formula, symmetry, system, functional, remark, mean electron mass [m_e]
FeSeO4, Pmn21, -, HSE12, not the ground state, 0.42
tetragonal Cl4Cu2Zn, No. 121, -, PBEsol, -, 0.32
orthorhombic Ge2STe, No. 26, "2D slab, 2 layers thick", HISS, -, 0.57
orthorhombic Al4GaSb3Se3, No. 25, -, r2SCAN, -, 0.22
trigonal Hf3S5Te, No. 157, "2D slab, 1 monolayer", r²SCAN+D3(BJ), -, 0.44
Al5As2Sb3, Cm, -, vdW-DF2, -, 0.10
triclinic Al5Ga6InO18, No. 1, -, r2SCAN, -, 0.44
W2Mo3S2Se8, Cm, -, optB88-vdW, doubtful, 0.73
Ga2Al2SbP3, Pm, -, LDA, -, 0.15
rhombohedral Hg4O8Sr3Zn, No. 166, -, r2SCAN, -, 0.57
rhombohedral tin sesquioxide, No. 148, "2D slab, 2 layers thick", r2SCAN, -, 0.84
Bi3AsSe3O4, Amm2, -, PBEsol+D3(BJ), doubtful, 0.37
trigonal GaGeSbSe, No. 156, "2D slab, 2 layers thick", optB86b-vdW, -, 0.12
tetragonal MgSe4SnZn2, No. 121, -, PBEsol, -, 0.31
tetragonal BaO5PbSr2, No. 111, -, MS1, -, 0.43
tetragonal BaOSb2Sr3, No. 107, -, r2SCAN, -, 0.23